DFT results

| Formula | Symmetry | Case | Functional | Result | experiment |
|---|---|---|---|---|---|
| rock-salt indium arsenide | - | - | PBEsol | electronic density of states near the Fermi level (within about 0.4 eV) 0.514 states/eV per atom | - |
| HgIn2PbBr4 | C2/m | - | PBEsol | m$_{e}$* 0.30 m₀ | - |
| BaSr$_{3}$Mg$_{4}$ | Im$\bar{3}$m | - | PET-OMAD-S (machine-learned potential) | formation energy per atom -0.05 eV atom⁻¹ | - |
| ScZrTi2As2 | I4mm | - | HSE06 | electronic density of states near the Fermi level (within about 0.2 eV) 0.494 states/eV per atom; Voigt–Reuss–Hill shear modulus 83.07 GPa; VRH Young's modulus 206.4 GPa; elastic stiffness c11 205.1 GPa; elastic stiffness c12 115.9 GPa; elastic stiffness c13 73.85 GPa | - |
| SrZrO3 | C2/m | - | PBEsol | frequency of the lowest Γ-point optical mode (negative values denote imaginary frequencies) 92.24 1/cm; isotropic average of the lattice thermal conductivity tensor at 300 K 6.363 W m-1 K-1; directionally averaged lattice thermal conductivity at 300 K without isotope scattering 6.386 W m-1 K-1 | SrZrO3 (Pnma): thermal conductivity = 0.0226 W/(cm K) (ceramic, 298.2 K, 88% dense) |
| TaCo$_{5}$ | Cmmm | - | MACE-MPA-0 (machine-learned potential) | V/N 11.8 Å³ per atom | - |
| Sn$_{4}$ZrS$_{5}$Se$_{5}$ | P3m1 | - | MS-PBEl | calculated direct band gap 1.131 eV | - |
| Y$_{2}$ScInN$_{4}$ | Pmm2 | uniaxial strain ε = -3.6% along [001] | PBEsol | total energy per atom referenced to zero strain 17.61 meV/atom; uniaxial stress (tension positive) -12.09 GPa | - |